Computed values

Formula	System	Method	Remark	E_ads (negative for stable adsorption) [eV]
ZnMe2 adsorbed on α-quartz SiO2(0001) with 9.7 geminal silanols per nm²	molecular adsorption, coverage 0.70 nm⁻²	r2SCAN+rVV10	this method missed its lab check	-0.45